compound & space group & system & functional & remark & surface energy γ [J/m2] \\
\hline
Mn$_{4}$Co$_{3}$Ni(110) slab & #123 & 10.0-Å-thick slab & MACE-MPA-0 (machine-learned potential) & - & 1.99 \\
CaPtSiGe$_{2}$(100) slab & #107 & 8.7-Å-thick slab & r²SCAN+SOC & doubtful: it includes the strain energy of another functional's geometry & 0.82 \\
SrYZn$_{2}$Ga$_{2}$(11$\bar{2}$0) slab & #164 & 6.7-Å-thick slab & r²SCAN+SOC & doubtful: it includes the strain energy of another functional's geometry & 1.25 \\
Mg$_{2}$Pd$_{4}$AuBi(11$\bar{2}$0) slab & #166 & 9.1-Å-thick slab & DFT (PBEsol) & - & 1.00 \\
RhCu$_{5}$(100) slab & #65 & 3.7-Å-thick slab & PET-MAD-S 1.6 (machine-learned potential) & - & 1.93 \\
B19 TiPt & Pmma & (110) surface, 8.2 Å film & HSE06 hybrid DFT & doubtful: it includes the strain energy of another functional's geometry & 2.06 \\
SrLaAuGe & F-43m & (110) surface, 7.9 Å film & HISS+SOC & doubtful: it includes the strain energy of another functional's geometry & 0.71 \\
Cd2Zn3STe4 & R3m & (11-20) surface, 4.3 Å film & HISS & doubtful: it includes the strain energy of another functional's geometry & 0.16 \\
ordered GeS$_{0.5}$Te$_{0.5}$(110) slab & #11 & 16.4-Å-thick slab & DFT-LDA & doubtful: it includes the strain energy of another functional's geometry & 0.43 \\
Mg$_{2}$AuAg(110) slab & #225 & 18.5-Å-thick slab & r²SCAN+SOC & doubtful: it includes the strain energy of another functional's geometry & 0.96 \\
Cs$_{2}$VF$_{4}$(001) slab & #139 & 21.9-Å-thick slab & HSE06 hybrid DFT & not the ground state & 0.07 \\
B$_{3}$N$_{2}$P(100) slab & #119 & 5.5-Å-thick slab & HSE06 hybrid DFT & doubtful: it includes the strain energy of another functional's geometry & 1.33 \\
thallium manganese chloride(010) slab & #62 & 7.5-Å-thick slab & PET-OMat-S (machine-learned potential) & - & 0.09 \\
Hf2V2C3 & C2/m & (001) surface, 5.0 Å film & SevenNet-l3i5 (machine-learned potential) & - & 2.15 \\
dimolybdenum carbide(010) slab & #58 & 7.8-Å-thick slab & PET-OMat-S (machine-learned potential) & - & 2.80 \\
Nb2V2C3 & C2/m & (001) surface, 10.0 Å film & r2SCAN meta-GGA & - & 2.36 \\
SrGaBi(100) slab & #62 & 12.5-Å-thick slab & MACE-MPA-0 (machine-learned potential) & - & 0.60 \\
Nb$_{2}$TiMoC$_{4}$(100) slab & #119 & 11.0-Å-thick slab & HISS & doubtful: it includes the strain energy of another functional's geometry & 1.59 \\
HfNb$_{2}$Mo$_{8}$(100) slab & #12 & 7.8-Å-thick slab & r²SCAN+rVV10+SOC & doubtful: it includes the strain energy of another functional's geometry & 3.50 \\
Ag3Sn & P63/mmc & (0001) surface, 7.1 Å film & WC & - & 0.91 \\
ScAgTe2O8 & Cmmm & (100) surface, 10.1 Å film & DFT-LDA & doubtful: it includes the strain energy of another functional's geometry & 1.56 \\
Po & R-3m & (11-20) surface, 11.9 Å film & HSE06 hybrid DFT & doubtful: it includes the strain energy of another functional's geometry & 0.37 \\
IrNi$_{5}$(010) slab & #8 & 7.6-Å-thick slab & DFT (PBEsol) & - & 2.75 \\
Ti3Mo3Ge2Si & P-62m & (10-10) surface, 18.1 Å film & DFT-LDA & doubtful: it includes the strain energy of another functional's geometry & 2.38 \\